Simulation summary

[HSE] 4H-carborundum in P63mc, complex of a vacant silicon site and a substitutional magnesium impurity at the silicon site (Va_Si–Mg_Si), 4H polytype, charge +1, spin 3/2, on the quasi-cubic site of Si and the quasi-cubic site of Si, about C1 symmetry, nucleus: Si with 4 C at 1.84 to 1.89 Å, 1.84 Å from the atom with the most spin (remark: a state with opposed spins is lower; the ground state is unsure): net spin within the atom's Voronoi cell = 0.009 electrons, PAW-sphere s spin population of the atom = -0.004 electrons, N_p↑ − N_p↓ in the atom's PAW sphere = -0.008 electrons, d-projected spin magnetization within the atom's PAW sphere = 0.011 electrons
[r²SCAN on HSE06 geometries] elemental silicon, titanium interstitial (Ti_i), charge +2, spin 1, about C3v symmetry, nucleus: Si with 4 Si at 2.34 to 2.47 Å and 1 Ti at 2.48 Å, 2.48 Å from the atom with the most spin, mean of 3 alike: net spin within the atom's Voronoi cell = 0.023 electrons
[PBEsol on HSE06 geometries] monoclinic HfO2 in P21/c, Si on Hf's site next to interstitial O, charge +1, spin 1/2, about C1 symmetry, nucleus: Hf with 7 O at 2.05 to 2.21 Å, 2.98 Å from the atom with the most spin: net spin within the atom's Voronoi cell = 0.002 electrons
[DD-PBE0 on HSE06 geometries] zinc-blende Si0.5Ge0.5 in F-43m, substitutional nitrogen impurity at the silicon site (N_Si), an ordered alloy, charge 0, spin 1/2, about Td symmetry, nucleus: Si with 4 Ge at 2.40 to 2.42 Å, 6.2 Å from the atom with the most spin, mean of 12 alike: net spin within the atom's Voronoi cell = 0.008 electrons